First-principles data

At the DFT (LDA) level, hexagonal boron nitride (-4.5% biaxial strain in (0001), no Poisson relaxation) shows a strain energy of 138.3 meV per atom and a ⟨σ∥⟩ (tension positive) of -62.10 GPa. At the DFT-PBEsol level, zinc-blende AlP (space group F-43m) (-2% biaxial strain in the (110) plane) shows a strain energy of 8.987 meV per atom and a ⟨σ∥⟩ (tension positive) of -3.511 GPa. At the MEAM (force field) level, titanium nitride ((001) biaxial strain, ε = +3.6%) shows a strain energy of 47.12 meV per atom and a ⟨σ∥⟩ (tension positive) of 20.05 GPa. According to MACE-MPA-0 (machine-learned potential), HgZn₃S₃Te (space group Cm, #8) (under uniaxial strain of +0.75% in the [001] direction) has a strain energy of 0.197 meV per atom and a uniaxial stress (tension positive) of 0.352 GPa. According to BLYP, a nanosheet of bismuth telluroiodide (+2% equibiaxial in-plane strain) has a strain energy of 4.905 meV per atom and a mean in-plane stress (σxx + σyy)/2 (negative in compression) of 0.577 N/m. At the PET-MAD-S 1.6 (machine-learned potential) level, niningerite (magnesium sulfide) (strained +3.6% in shear between [001] and [110]) shows a strain energy of 3.967 meV per atom and a shearing stress (τ) of 2.025 GPa. According to MACE-MPA-0 (machine-learned potential), monoclinic dicopper tin trisulfide (+1.6% biaxial strain in (100), no Poisson relaxation) has a strain energy of 4.604 meV per atom and a ⟨σ∥⟩ (tension positive) of 2.175 GPa. At the SevenNet-0 (machine-learned potential) level, sodium indate (space group R-3m, #166) ((0001) biaxial strain, ε = +0.8%) shows a strain energy of 1.285 meV per atom and a ⟨σ∥⟩ (tension positive) of 1.970 GPa. According to GFN1-xTB (tight binding), SnPbGe₂Si₁₆ (space group Pm, #6) ((001) biaxial strain, ε = +1.5%) has a strain energy of 4.253 meV per atom and a ⟨σ∥⟩ (tension positive) of 1.971 GPa. According to GFN1-xTB (tight binding), ordered In₀.₇₅Ga₀.₂₅N (space group C2/m, #12) ((001) biaxial strain, ε = +0.8%) has a strain energy of 1.266 meV per atom and a ⟨σ∥⟩ (tension positive) of 1.859 GPa. At the GFN1-xTB (tight binding) level, GeSi2N4 (space group P21/m) (+0.8% biaxial strain in the (001) plane) shows a strain energy of 1.375 meV per atom and a ⟨σ∥⟩ (tension positive) of 2.379 GPa. At the DFT-PBE level, zinc-blende CdS (space group F-43m) (+1.5% uniaxial strain along [111]) shows a strain energy of 1.122 meV per atom and a uniaxial stress (tension positive) of 1.031 GPa. At the rev-vdW-DF2 level, ScGe₂SbTe₅ (space group P3m1, #156) (-3% biaxial strain in (0001), no Poisson relaxation) shows a strain energy of 18.62 meV per atom and a ⟨σ∥⟩ (tension positive) of -3.584 GPa. At the EAM (force field) level, ordered W₀.₅Mo₀.₅Al₅ (space group P312, #149) (strained +2.25% in shear between [11-20] and [1-100]) shows a strain energy of 0.620 meV per atom and a shearing stress (τ) of 0.528 GPa. According to PET-MAD-S 1.6+D3(BJ) (machine-learned potential), ordered CdSe₀.₅Te₀.₅ (space group R3m, #160) ((0001) biaxial strain, ε = -1%) has a strain energy of 1.516 meV per atom and a ⟨σ∥⟩ (tension positive) of -0.764 GPa. According to DFT-PBE, InAlO3 (space group R3c) (+2.25% biaxial strain in the (0001) plane) has a strain energy of 14.14 meV per atom and a ⟨σ∥⟩ (tension positive) of 9.205 GPa.